Calculated properties

| Compound | Space group | Case | Theory | Calculated band gap [eV] | lab value |
|---|---|---|---|---|---|
| Ge2Si | #12 | +0.5% biaxial strain in the (001) plane | GGA-PBE | 0.44 | - |
| ferroelectric LiNbO3 | R3c | started as Cc | WC | 3.46 | band gap = 4.0 eV (trigonal) |
| ClH2NaO | #63 | at 4.5 GPa | GGA-PBEsol | 5.54 | - |
| tin tungsten oxide SnWO5 | #107 | - | HSE06@PBE | 4.01 | - |
| tungsten rhenium sulfide WReS4 | - | free-standing 2D crystal | RPBE | 0.00 | - |
| gold bismuth oxide AuBiO2 | #99 | - | PBE+D3(BJ) | 0.00 | - |
| chromium molybdenum oxide CrMo3O12 | #6 | - | GGA-PBE | 1.01 | - |
| rock-salt TaC | Fm-3m | -2.4% biaxial strain in the (001) plane, other dimensions held | WC | 0.00 | - |